With RPBE, we obtain for the clean Σ9 (221)[11̄0] symmetric tilt boundary of fcc Cu (loading along the GB normal at 0 K, no Poisson relaxation, 40-site bicrystal cell, narrowest dimension 2.5 Å, GB separation 12 Å, cutoff 450 eV, strain from clean bicrystal length L0, σ > 0 in tension) (remark: a rearranged structure's, as it has already given way in part) a normal stress (at 12% strain) of 9.1 GPa, a normal stress (at 15% strain) of 9.9 GPa and a normal stress (at 18% strain) of 11.4 GPa.